formula	symmetry	case	functional	remark	result
alpha-boron suboxide	-	small electron polaron	r²SCAN	no self-trapped carrier was found	trapping energy E_trap 0.00 eV
VxW1−xB (x = 0.733)	#63	randomly mixed alloy	r²SCAN	-	formation energy per atom -0.80 eV atom⁻¹
HgCd2SeS2	#36	substitutional F on the Se site, defect formation energy minimized over growth conditions	r2SCAN+rVV10 with HSE06 band edges	-	energy of formation for net charge +1 with the electron chemical potential at the VBM -0.13 eV; energy of formation for net charge -1 with the electron chemical potential at the VBM 2.39 eV
ZnPdF6 (01-12)	#148	F termination above 2 F	r²SCAN	-	outward displacement of the outermost F atoms relative to the slab centre 0.07 Å
gallium arsenide (GaAs)	-	As-on-Ga antisite paired with substitutional Sn on the Ga site	r²SCAN	-	pairing energy (positive means attraction) for (As(Ga)–Sn(Ga))^{•••} from As(Ga)^{••} + Sn(Ga)^{•} -0.51 eV; pairing energy (positive means attraction) for (As(Ga)–Sn(Ga))^{••} from As(Ga)^{•} + Sn(Ga)^{•} -0.27 eV; pairing energy (positive means attraction) for (As(Ga)–Sn(Ga))^{•} from As(Ga)^{×} + Sn(Ga)^{•} -0.02 eV
HgGa4P4Se	R3m	(11-20) surface, ending in HgGa4P4Se over HgGa4P4Se, from the bulk band edges	HSE	-	electron affinity 3.77 eV
4H-silicon carbide	-	Si-on-C antisite paired with a Si-on-C antisite	HSE	-	pairing energy (positive means attraction) for p-type limit, EF = Ev 1.32 eV; pairing energy (positive means attraction) for EF = Ev + Eg/2 0.08 eV; pairing energy (positive means attraction) for n-type limit, EF = Ec 0.08 eV; pairing energy (positive means attraction) for neutral defects 0.08 eV
BaNd2Mn2O7	#139	neutral Ba vacancy, Ba-rich regime	r2SCAN+U	-	defect formation energy without geometry optimisation 6.66 eV; change in total magnetic moment excluding 4f moments -2 μ_B
cubic Y2O3	Ia-3	Si on Y's site next to Si on Y's site	HSE	the host may rearrange around Si_Y–Si_Y(-2)	metastable (-1/-2) defect level above the top of the valence band 4.62 eV; metastable (-1/-2) defect level below the bottom of the conduction band 1.04 eV
zircon-type hafnium silicate	-	substitutional F on the O site paired with a Hf vacancy	PBE0	F_O–v_Hf(-5) has rearranged away from the named sites; the host may rearrange around F_O–v_Hf(-5); F_O–v_Hf(-5) may not be converged; the host may rearrange around F_O(-1); v_Hf(-4) may not be converged	pairing energy (positive means attraction) for (F(O)–V(Hf))′′′′′ from F(O)′ + V(Hf)′′′′ -0.45 eV
TmCo4B (10-10)	#191	CoB termination above 4 Co	r²SCAN	-	workfunction 5.12 eV
beta-Ca2SiO4	P21/c	Si vacancy, in the growth that favours it most	r2SCAN with HSE06 band edges	further charges may be stable	formation energy for EF in the middle of the band gap 2.31 eV
rocksalt barium oxide	-	substitutional Y on the Ba site	r2SCAN with HSE06 band edges	-	(+1/0) defect level above the top of the valence band 3.32 eV; (+1/0) defect level below the bottom of the conduction band 0.00 eV
cubic pyrochlore yttrium pyrogermanate	-	native O interstitial, defect formation energy minimized over growth conditions	r2SCAN with HSE06 band edges	-	energy of formation for net charge +2 with the electron chemical potential at the VBM 2.24 eV; energy of formation for net charge +1 with the electron chemical potential at the VBM 2.79 eV; energy of formation for net charge 0 with the electron chemical potential at the VBM 3.73 eV; energy of formation for net charge -1 with the electron chemical potential at the VBM 6.50 eV; energy of formation for net charge -2 with the electron chemical potential at the VBM 10.10 eV
pseudowollastonite-type barium germanate	-	-	r2SCAN with HSE06 band edges	only lower bounds	p-type pinning level above the valence band edge 1.35 eV; n-type doping limit below the CBM 0.64 eV
BaMgAsF	#129	substitutional O on the As site	r2SCAN with HSE06 band edges	-	number of unpaired electrons in the +1 charge state 0.00; number of unpaired electrons in the 0 charge state 1